At the r2SCAN level, the (110) surface of V3W6Cr2 (C2/m) (12.7 Å film) shows a surface energy per unit area of 3.53 J/m2.
At the r2SCAN level, Cu at the Ir position in W₃Mo₃RuIr (R3, No. 146) (substitution level 1/4) shows a density of states within about 0.4 eV of the Fermi energy of 0.922 states/eV per atom.